Calculated properties

crystal & space group & theory & largest atomic moment [μB] & magnetisation [T] & lead of parallel spins over the best other order [meV per magnetic atom] \\
\hline
orthorhombic CrAlHgF$_5$ & Imma & r2SCAN+U & 2.98 & 0.00 & -9 \\